{"formula": "perovskite-type CaTiO3 in which lanthanum replaces 1 of the calcium atoms and nitrogen replaces 1 of the oxygen atoms in 8 formula units", "case": "lowest-energy config. found, stress = 0, SG P1, pseudocubic a ≤ b ≤ c, single domain, 0 K, const. strain", "xc": "GGA-PBEsol", "remark": "the same calculation in r2SCAN+rVV10 missed its lab check; functionals disagree on how polar it is; the cell is polar, so this may be a frozen ferroelectric's response; r2SCAN+rVV10 overestimates undoped CaTiO3's permittivity", "mean static permittivity": 204, "static permittivity along a": 181, "static permittivity along b": 201, "static permittivity along c": 231}
{"formula": "perovskite CaTiO3 with 7 Hf for Ti in 8 formula units", "case": "one quasi-random cell, stress-free, space group P-1, pseudocubic axes a ≤ b ≤ c, single domain at 0 K and fixed strain", "xc": "GGA-PBEsol", "remark": "the same calculation in r2SCAN+rVV10 missed its lab check; r2SCAN+rVV10 overestimates undoped CaTiO3's permittivity", "mean static permittivity": 45.7, "static permittivity along a": 59.5, "static permittivity along b": 38.8, "static permittivity along c": 38.7}
{"formula": "Sc-substituted polar orthorhombic HfO2 with Sc on 6.25% of cation sites and 1.56% of the O sites vacant to compensate it", "case": "(111) film, in-plane biaxial strain -3%, a single quasi-random Hf30Sc2O63 configuration", "xc": "GGA-PBEsol", "remark": "not checked against measurements", "mean static permittivity (at fixed strain)": 20.9, "static permittivity normal to the film (at fixed strain)": 22.4, "mean optical permittivity": 5.12, "static permittivity along the long axis a (at fixed strain)": 18.5, "static permittivity along b (at fixed strain)": 22.0, "static permittivity along the polar axis c (at fixed strain)": 22.3}
{"formula": "La/Ta co-substituted Pca2₁ HfO2 (La on 6.25% of cation sites, Ta on 6.25% of cation sites)", "case": "zero stress, one Hf28La2Ta2O64 special quasirandom structure (SQS)", "xc": "r2SCAN+rVV10", "mean static permittivity (at fixed strain)": 22.8, "static permittivity along the long axis a (at fixed strain)": 20.2, "static permittivity along b (at fixed strain)": 25.0, "static permittivity along the polar axis c (at fixed strain)": 23.2}